[CCSD(T) at the basis limit] ClH2Si–NH2 bond insertion by SiHCl: binding energy E_b of the complex = 80.96 kJ/mol, insertion activation energy ΔE‡ = -24.65 kJ/mol, ΔE_rxn = -179.58 kJ/mol
[CCSD(T) at the basis limit] the insertion of GeH2 into H3Si-NH2: binding energy E_b of the complex = 78.87 kJ/mol, insertion activation energy ΔE‡ = 4.39 kJ/mol, ΔE_rxn = -111.40 kJ/mol
[ωB97M-V (PySCF, def2-TZVPD)] the insertion of SiH2 into H3Si-PH2: binding energy E_b of the complex = 95.80 kJ/mol, insertion activation energy ΔE‡ = -8.75 kJ/mol, ΔE_rxn = -218.62 kJ/mol
[ωB97M-V (Psi4, def2-TZVPD)] SnHCl + H3Si–I insertion reaction: binding energy E_b of the complex = 40.36 kJ/mol, ΔE_rxn = -80.76 kJ/mol
[CCSD(T) (Psi4, basis: jun-cc-pV(T+d)Z)] H3Si–OH bond insertion by AlCl: binding energy E_b of the complex = 26.20 kJ/mol, insertion activation energy ΔE‡ = 48.66 kJ/mol, ΔE_rxn = -116.95 kJ/mol
[OrbMol (a learned potential, on PBE0 structures)] H3Si–AsH2 bond insertion by AlCl: binding energy E_b of the complex = 15.36 kJ/mol, ΔE_rxn = -85.93 kJ/mol
[OrbMol (a learned potential, on PBE0 structures)] H3Si–OH bond insertion by Al(SH): binding energy E_b of the complex = 38.44 kJ/mol, insertion activation energy ΔE‡ = 39.08 kJ/mol, ΔE_rxn = -134.86 kJ/mol
[r2SCAN (PySCF)] the insertion of Si(OH)2 into H3Si-OH: binding energy E_b of the complex = 11.47 kJ/mol, insertion activation energy ΔE‡ = 13.79 kJ/mol, ΔE_rxn = -165.56 kJ/mol
[ωB97M-V (Psi4, def2-TZVPD)] the insertion of SnHCl into H3Sn-NH2: binding energy E_b of the complex = 105.75 kJ/mol, insertion activation energy ΔE‡ = -9.69 kJ/mol, ΔE_rxn = -99.23 kJ/mol
[OrbMol (a learned potential, on PBE0 structures)] H3Ge–NHSiH3 bond insertion by Al(CH3): binding energy E_b of the complex = 25.16 kJ/mol, insertion activation energy ΔE‡ = 21.60 kJ/mol, ΔE_rxn = -223.24 kJ/mol
[OrbMol (a learned potential, on PBE0 structures)] H3Ge–OSiH3 bond insertion by AlF: binding energy E_b of the complex = 30.66 kJ/mol, insertion activation energy ΔE‡ = 15.98 kJ/mol, ΔE_rxn = -187.38 kJ/mol
[MP2 (Psi4, basis: jun-cc-pV(Q+d)Z)] BCl + H3Ge–Cl insertion reaction: binding energy E_b of the complex = 9.83 kJ/mol, insertion activation energy ΔE‡ = 31.31 kJ/mol, ΔE_rxn = -289.88 kJ/mol